First-principles data

Q: What does DFT-HSE06 give for C12H2AgCl2N4 [P2/c]?
A: The calculated band gap is 0.00 eV.

Q: What does DFT-r2SCAN give for Sr2CuAuP2 [P-6m2]?
A: The resistivity times mean free path along worst axis is 634 ×10⁻¹⁶ Ω m².

Q: What does r2SCAN+rVV10 give for C16H20Br4CdN6O8 [P-1]?
A: The bulk over shear modulus is 2.27, the longitudinal sound speed is 3.82 km/s, the transverse sound speed is 2.01 km/s, the mean sound speed is 2.25 km/s, the Debye temperature is 301 K and the minimum lattice thermal conductivity is 0.88 W/(m K).

Q: What does r2SCAN+U give for CoP2O7 [P21/c]?
A: The formation energy is -1.88 eV per atom.

Q: What does DFT-r2SCAN give for ZrTi2Ni6 [P-1]?
A: The unscreened plasma energy of free electrons is 3.84 eV, the least unscreened plasma energy over polarisations is 2.98 eV, the lowest plasmon is 13.67 eV, the sunlight absorbed by an opaque piece is 46 %, the daylight through a 10 nm film is 18 % and the width of hyperbolic range is 0.00 eV.

Task: estimate the r2SCAN+U result for double perovskite La2CoRuO6.
Answer: gap slope with pressure -11.1 meV/GPa, calculated gap slope with log volume 1.83 eV, calculated least direct gap slope with log volume 1.85 eV, log moment slope with log volume 0.14 and hydrostatic bulk modulus 165 GPa

Task: estimate the DFT-r2SCAN result for Tl4TeO5 [P-1].
Answer: field gradient Vzz (Te) -13.6 ×10²¹ V/m² and field gradient's asymmetry (Te) 0.18

Task: estimate the DFT-r2SCAN result for CaMg6Ag4 [P-6m2].
Answer: field gradient Vzz (Ca) -0.57 ×10²¹ V/m², field gradient's asymmetry (Ca) 0.00, quadrupole coupling size (Ca) 0.566 MHz and highest NQR line (Ca) 0.121 MHz

Task: estimate the r2SCAN+rVV10 result for Fr2KScCl6 [Fm-3m].
Answer: electron density of states mass 9.2 m_e, effective density of conduction states at 300 K 7.1e+20 per cm³, distance to the next conduction band 0.00 eV, hole mass 3.2 m_e, hole density of states mass 11 m_e and effective density of valence states at 300 K 9.5e+20 per cm³

Q: What does DFT-r2SCAN give for ScTiS [P4/nmm]?
A: The largest spin moment within a sphere is 0.67 μB.

Q: What does DFT-r2SCAN give for Ba2Ta5O9 [P4/mmm]?
A: The shear modulus is 126 GPa, the Young's modulus is 315 GPa, the Poisson ratio is 0.25, the density is 10.4 g/cm³, the hydrostatic bulk modulus is 206 GPa and the universal anisotropy index is 0.20.

Q: What does DFT-r2SCAN give for Ag3In2(PO4)3 [C2/c]?
A: The mean Bader basin volume (Ag) is 18.1 Å³, the mean Bader basin volume (In) is 11.5 Å³, the mean Bader basin volume (P) is 2.8 Å³ and the mean Bader basin volume (O) is 13.4 Å³.

Task: estimate the DFT-r2SCAN result for CaPdAu6 [P4/mmm].
Answer: bulk modulus 120 GPa

Q: What does r2SCAN+U+rVV10 give for Li2TlMnBr6 [R-3]?
A: The electron density of states mass is 1.3 m_e, the effective density of conduction states at 300 K is 3.6e+19 per cm³, the distance to the next conduction band of its spin is 0.01 eV, the hole mass is 5.0 m_e, the hole density of states mass is 3.9 m_e and the effective density of valence states at 300 K is 1.9e+20 per cm³.

Task: estimate the DFT-r2SCAN result for BaV2P2 [I4/mmm].
Answer: plasma frequency 1.00 eV, rms Fermi velocity 2.84 ×10⁵ m/s, resistivity times mean free path 141 ×10⁻¹⁶ Ω m², lowest plasma frequency 0.95 eV, highest plasma frequency 1.10 eV and resistivity times mean free path along best axis 118 ×10⁻¹⁶ Ω m²

Q: What does r2SCAN+rVV10 shifted to the HSE06 gap give for TlCoUSe3 [Cmcm]?
A: The calculated onset above band gap is 0.07 eV, the onset of direct absorption at 10 per μm is 1.93 eV, the direct absorption at 589 nm is 10 per μm and the efficiency of an ideal solar cell 0.5 μm thick by direct absorption is 26.5 %.